First-principles data

HSE run on Li₂Sn₂S₃ (space group No. 166) finished: calculated smallest direct band-gap energy Eg,dir = 0.94 eV
r²SCAN run on ScOs₂Ga(2 1 1) (space group No. 225) finished: surface energy = 1.56 J m⁻²
r²SCAN run on Au₃ScO₆ (space group No. 12), temperature: 300 finished: phonon thermal conductivity κph in the direction where it is highest, from the Boltzmann equation with r2SCAN at 300 K = 10.61 W/m-K, average lattice thermal conductivity κL at 300 K without isotope scattering (Boltzmann transport equation, r2SCAN) = 7.22 W/m-K, four-phonon scattering fraction for heat-carrying modes at 300 K from the Boltzmann transport equation with r2SCAN = 19.1 %, r2SCAN BTE mean free path Λ50 at 50% thermal conductivity accumulation at 300 K = 24.7 nm, lattice thermal conductivity along the a axis at 300 K from the Boltzmann transport equation with r2SCAN = 7.97 W/m-K, component of the lattice thermal conductivity tensor along b at 300 K (DFT-r2SCAN, BTE) = 7.74 W/m-K
HSEsol run on BaYSbS₄ (space group No. 62) finished: calculated Eg = 2.12 eV
GGA-PBEsol run on Cr8AlSi3B8 (space group Immm) finished: total magnetic moment per atom = 0.00 μ_B/atom
Boltzmann equation in PET-MAD, on a structure that the potential relaxed and DFT didn't run on Ba₂LaPN₄ (space group No. 11), temperature: 300 finished: relative coherence contribution to the lattice thermal conductivity at 300 K (BTE, machine-learned potential) = 6.16 %, fractional four-phonon scattering rate Γ4/Γ_tot of heat-carrying phonons at 300 K from the Boltzmann transport equation (BTE) using an ML interatomic potential = 4.3 %, phonon MFP at 50% of cumulative κL at 300 K from the Boltzmann transport equation with an MLIP = 18.2 nm, lattice thermal conductivity along the a axis at 300 K from the Boltzmann transport equation with a machine learning interatomic potential = 1.96 W/m-K, κph,b (300 K, MLIP + BTE) = 3.34 W/m-K, phonon thermal conductivity along the c axis at 300 K from the BTE with an ML potential = 1.54 W/m-K
phonons at Γ and the response to a field (r2SCAN) run on BeSnAsP (space group No. 9) finished: εs (AMSET input) = 12.5, effective polar-optical-phonon (POP) energy = 34 meV
r2SCAN+rVV10 run on TlGeTe₂(2 1 0) (space group No. 55) (remark: may be polar) finished: surface energy = 0.25 J m⁻²
r²SCAN run on GaGePN4 (space group R3) finished: bulk elastic modulus = 214 GPa
r2SCAN+U run on CoSnTa₂O₈ (space group No. 15) finished: calculated smallest direct band-gap energy Eg,dir = 3.39 eV, bandgap calculated with spin–orbit coupling (SOC) = 3.28 eV
HSE run on Ca₂HgAs₂ (space group No. 36) finished: calculated Eg = 0.88 eV
r²SCAN run on Ga₄Hf₅O₁₆ (space group No. 12) finished: total magnetic moment per atom = 0.00 μ_B/atom